Simulation summary

## MoW<sub>2</sub>NbTe<sub>8</sub> (Pmm2, orthorhombic), iodine replacing tellurium (I<sub>Te</sub>) (next to 1 Nb and 2 W), 1 in every 16 substituted
DFT (LDA) results
remark: doubtful: the average over energy may be far from the value at the Fermi level itself, and can even change the other way
density of states within about 0.4 eV of the Fermi level: 0.269 states/eV per atom

## Ta2W2Mo3P7 (P3m1), neutral Mo-on-P antisite (site 4 of 7), 56-atom cell
DFT-PBEsol results
density of states within about 0.4 eV of the Fermi level: 0.365 states/eV per atom

## MoW<sub>5</sub>N<sub>6</sub> (P3m1, trigonal), tantalum replacing tungsten (Ta<sub>W</sub>) (site 5 of 5), 1 in every 20 substituted
DFT-HSE06 results
density of states within about 0.4 eV of the Fermi level: 0.533 states/eV per atom

## InPd<sub>2</sub>Sb (P2<sub>1</sub>/c, monoclinic)
DFT (LDA) results
density of states within about 0.4 eV of the Fermi level: 0.306 states/eV per atom

## AgPdZr<sub>4</sub> (P4/mmm, tetragonal), neutral palladium vacancy defect (Vac<sub>Pd</sub>), 24-atom supercell
DFT-PBEsol results
density of states within about 0.4 eV of the Fermi level: 0.715 states/eV per atom

## Ru<sub>2</sub>Sc<sub>3</sub>Mg (P4/mmm, tetragonal)
OFR2 results
density of states within about 0.4 eV of the Fermi level: 0.579 states/eV per atom

## Ag<sub>6</sub>Pd<sub>7</sub> (R-3m, rhombohedral), neutral silver vacancy defect (Vac<sub>Ag</sub>) (16-fold site), 52-atom supercell
r²SCAN+SOC results
density of states within about 0.4 eV of the Fermi level: 0.580 states/eV per atom

## hexagonal Sb<sub>2</sub>Te (P-3m1, trigonal)
r²SCAN+rVV10+SOC results
remark: doubtful
density of states within about 0.4 eV of the Fermi level: 0.148 states/eV per atom

## C15 Cr<sub>2</sub>Ti, hafnium replacing chromium (Hf<sub>Cr</sub>), 1 in every 16 substituted
DFT-HSE06 results
density of states within about 0.4 eV of the Fermi level: 0.490 states/eV per atom

## 3R-TaSe<sub>2</sub>, bismuth replacing tantalum (Bi<sub>Ta</sub>), 25% Bi substitution
MS-PBEl results
density of states within about 0.4 eV of the Fermi level: 0.363 states/eV per atom

## Nb<sub>3</sub>Ta<sub>2</sub>CN<sub>4</sub> (P-6m2, hexagonal), vanadium replacing niobium (site 2 of 2), 1 in every 12 substituted
DFT-r2SCAN results
density of states within about 0.4 eV of the Fermi level: 0.309 states/eV per atom

## Mo<sub>3</sub>WNb<sub>2</sub> (Cmmm, orthorhombic)
vdW-DF3-opt2 results
density of states within about 0.4 eV of the Fermi level: 0.560 states/eV per atom

## Mo<sub>4</sub>VSi<sub>10</sub> (I4/mmm, tetragonal), antimony replacing silicon (Sb<sub>Si</sub>) (site 5 of 5), 10% Sb substitution
r²SCAN+rVV10 results
density of states within about 0.4 eV of the Fermi level: 0.165 states/eV per atom

## Ni<sub>3</sub>RhSe<sub>8</sub> (P-3m1, trigonal)
r²SCAN+rVV10 results
density of states within about 0.4 eV of the Fermi level: 0.368 states/eV per atom

## PdRh<sub>2</sub> (P-3m1, trigonal), neutral rhodium vacancy defect (Vac<sub>Rh</sub>), 27-atom supercell
DFT-PBEsol results
density of states within about 0.4 eV of the Fermi level: 1.559 states/eV per atom

## Cu<sub>2</sub>AgAu (P4/mmm, tetragonal), neutral gold vacancy defect (Vac<sub>Au</sub>), 32-atom supercell
vdW-DF-cx results
density of states within about 0.4 eV of the Fermi level: 0.282 states/eV per atom